Calculations on BiSbTe (C2/m) (at 1 GPa) with rVV10 yield a density of states within about 0.2 eV of the Fermi level of 0.216 states/eV per atom.
With PBEsol+D3(BJ), we obtain for GaGe$_2$Sb (I$\bar{4}$2d) (at 1.5 GPa) a density of states within about 0.2 eV of the Fermi level of 0.031 states/eV per atom.
With r2SCAN meta-GGA, we obtain for BaPtZn (P6$_3$/mmc) a density of states within about 0.2 eV of the Fermi level of 0.417 states/eV per atom.
With GGA-PBEsol, we obtain for Fe2Pd4CuPt (Cmmm) (at 8 GPa) a density of states within about 0.2 eV of the Fermi level of 0.680 states/eV per atom, a spin polarisation near the Fermi level of -34.38 % and a largest spin moment on one atom of 3.189 μB.
With GGA-PBEsol, we obtain for Co5Al3 (Im-3m) a density of states within about 0.2 eV of the Fermi level of 1.120 states/eV per atom, a spin polarisation near the Fermi level of -37.64 %, a shear modulus (Hill average) of 72.16 GPa, a Young's modulus (Hill average) of 192.4 GPa, an elastic constant C11 of 230.7 GPa and an elastic constant C12 of 172.4 GPa.
With mBEEF, we obtain for Zr2Te (P-3m1) a density of states within about 0.2 eV of the Fermi level of 0.454 states/eV per atom and a mean Fermi velocity of 2.330 10⁵ m/s.
With r2SCAN meta-GGA, we obtain for Ag$_2$In (C2/m) (on the lattice of Mg2In) a density of states within about 0.2 eV of the Fermi level of 0.329 states/eV per atom, a Drude plasma energy (mean over directions) of 7.572 eV and a resistivity times mean free path, ρλ (mean over directions) of 11.02 10⁻¹⁶ Ω m².
Calculations on Ba$_2$Sb (Fm$\bar{3}$m) with HSE06 hybrid DFT yield a density of states within about 0.2 eV of the Fermi level of 0.532 states/eV per atom, a mean Fermi velocity of 4.699 10⁵ m/s, a shear modulus (Hill average) of 10.84 GPa, a Young's modulus (Hill average) of 28.42 GPa, an elastic constant C11 of 48.23 GPa and an elastic constant C12 of 13.50 GPa.
With DFT-LDA, we obtain for LaFe$_2$Ge$_2$ (I4/mmm) a density of states within about 0.2 eV of the Fermi level of 0.804 states/eV per atom.
Calculations on TiCuRhGa (F$\bar{4}$3m) with HSE06 hybrid DFT yield a density of states within about 0.2 eV of the Fermi level of 0.603 states/eV per atom and a mean Fermi velocity of 3.905 10⁵ m/s.
Calculations on MgAuCu2 (I4/mmm) with r2SCAN meta-GGA yield a density of states within about 0.2 eV of the Fermi level of 0.285 states/eV per atom, a mean Fermi velocity of 11.34 10⁵ m/s, a Drude plasma energy (mean over directions) of 8.274 eV, a Drude plasma energy (in the basal plane) of 7.957 eV, a Drude plasma energy (along c) of 8.874 eV and a resistivity times mean free path, ρλ (mean over directions) of 8.317 10⁻¹⁶ Ω m².
With WC, we obtain for Ni2B (I4/mcm) (+2.4% uniaxial strain along [001]) a density of states within about 0.2 eV of the Fermi level of 0.585 states/eV per atom.